At the DFT-HSE06 level, the Ag3Au2Y3 (10-10) surface [P-62m] (12.8 Å film) (remark: doubtful: it includes the strain energy of another functional's geometry) shows a specific surface energy of 1.38 J m⁻². At the rigid-ion Morse (force field) level, the Ruddlesden-Popper O4Sr2Ti (001) surface (6.3 Å film) shows a specific surface energy of 0.68 J m⁻². According to PET-OMat-S (machine-learned potential), the VW2 (001) surface [I4/mmm] (9.2 Å film) has a specific surface energy of 3.91 J m⁻². At the DFT-HSE06 level, the CaIn2Ni2 (010) surface [C2/m] (6.0 Å film) (remark: doubtful: it includes the strain energy of another functional's geometry) shows a specific surface energy of 0.99 J m⁻². At the PET-OMat-S (machine-learned potential) level, the AgCa3Mg2 (110) surface [P4/mmm] (10.5 Å film) shows a specific surface energy of 0.49 J m⁻². At the DFT-PBEsol level, the AlLiMoOs (110) surface [F-43m] (8.5 Å film) shows a specific surface energy of 2.49 J m⁻². At the r2SCAN+SOC level, the CuGe2PtSr (100) surface [I-4m2] (6.4 Å film) shows a specific surface energy of 0.98 J m⁻². According to DFT-r2SCAN, the BaGeNi2 (11-20) surface [R-3m] (8.2 Å film) has a specific surface energy of 1.00 J m⁻². At the BEEF-vdW level, the MgNb2Rh3 (110) surface [P4/mmm] (6.2 Å film) (remark: doubtful: it includes the strain energy of another functional's geometry) shows a specific surface energy of 1.97 J m⁻². According to DFT-r2SCAN, the (010) surface of WCoPt [Imm2] (9.2 Å film) has a specific surface energy of 2.95 J m⁻². According to DFT-r2SCAN, the Co2LaRu (11-20) surface [R3m] (8.3 Å film) has a specific surface energy of 1.62 J m⁻². According to vdW-DF3-opt2, the Cl2INa (10-10) surface [P63/mmc] (7.6 Å film) (remark: doubtful: it includes the strain energy of another functional's geometry) has a specific surface energy of 0.15 J m⁻². According to DFT-HSE06, the (100) surface of Nb6WPd [I4/mmm] (6.9 Å film) (remark: doubtful: it includes the strain energy of another functional's geometry) has a specific surface energy of 2.56 J m⁻². According to DFT-HSE06, the BiClMnS2 (010) surface [Pnma] (3.8 Å film) (remark: not the ground state) has a specific surface energy of 0.21 J m⁻². According to DFT-r2SCAN, the Mo3Nb2 (100) surface [C2/m] (19.4 Å film) has a specific surface energy of 2.81 J m⁻². According to PBEsol+SOC, the Co3Rh (0001) surface [P63/mmc] (4.1 Å film) has a specific surface energy of 2.32 J m⁻².